Co in Fm-3m, -3% uniaxial strain along [001], other dimensions held / HSE06 / calculated energy band gap 0.0 eV; vs measured: unstrained Co (A1, Fm-3m): band gap 0 eV (metallic, no gap)
ZnCd<sub>4</sub>Se<sub>2</sub>Te<sub>3</sub> in Cm, fixed ZnHg<sub>4</sub>Se<sub>2</sub>Te<sub>3</sub> cell / r2SCAN / CBM effective mass 0.09 m_e
rubidium silver copper telluride Rb2AgCuTe2 in P-6m2, No. 187, lattice parameters set to K2AgCuTe2 values / PBEsol / C<sub>13</sub> 20.71 GPa / C<sub>33</sub> 38.72 GPa / C<sub>44</sub> 19.07 GPa / ν<sub>VRH</sub> 0.268 / aggregate compressional wave velocity V<sub>P</sub> 3.445 km/s / transverse acoustic velocity v<sub>T</sub> in polycrystalline form 1.940 km/s
rock-salt cobalt monoxide in Fm-3m, +1.6% biaxial strain in (110), no Poisson relaxation / PBEsol (remark: not the ground state) / average nearest-neighbor distance 2.096 Å / shortest bond length from Co to its first coordination sphere 2.096 Å / longest center-to-vertex distance in the Co coordination polyhedron 2.113 Å